First-principles data

* N2 adsorbed on the clean MgO(100) surface, coverage 0.71 × 10¹⁴ cm⁻², molecular state: r2SCAN+rVV10 shortest bond from adsorbate N to surface Mg 2.41 Å, largest change in N-N bond length on adsorption 0.001 Å